formula & space group & method & remark & result \\
\hline
Br$_6$CsI & R-3m & GGA-PBEsol & doubtful: two programs disagree under PBEsol & ε(0) 15 \\
NbTaW$_6$ & P4/mmm & HSE & doubtful: it includes the strain energy of another functional's geometry & E$_{form}$ -0.1 eV/atom \\
TaNi2Cu & I-4m2 & SevenNet-l3i5 (machine-learned potential) & - & Hill-averaged shear modulus G$_H$ 45.75 GPa; VRH-averaged elastic modulus E 127.1 GPa; elastic constant C$_{11}$ 215.7 GPa; elastic constant C$_{12}$ 188.3 GPa; elastic constant C$_{13}$ 160.2 GPa; elastic constant C$_{33}$ 280.2 GPa \\
Mg2CoO3 & P-3m1 & HSE & - & average volume per atom 9 Å³/atom \\